Calculated properties

DFT-HSE06 predicts that H in an interstitial position next to a Si-on-C antisite defect (H_i–Si_C) in 4H-SiC in #186 (at the k site of the C sublattice, magnetization 1 μB (charge state 0) and 0 μB (charge state -1), metastable geometry in charge state 0) (remark: one charge is never the lowest (negative U); such values missed their lab check) has a spectral width of the emission at T = 0 K (e⁻ capture, initial q = 0) of 0.38 eV and an emission FWHM at 0 K for hole capture in charge state -1 of 0.35 eV.
DFT-HSE06 gives an O vacancy next to Si replacing Hf (VO–SiHf) in monoclinic HfO2 in #14 (3-fold Hf-coordinated O site, mean distance 2.08 Å, total magnetic moment 0 μB for q = -2 and 1 μB for q = -3, metastable configuration for q = -2) (remark: it has rearranged away from the named sites; one charge is never the lowest (negative U); the host also self-traps holes; such values missed their lab check) an emission FWHM at 0 K for hole capture in charge state -3 of 0.42 eV.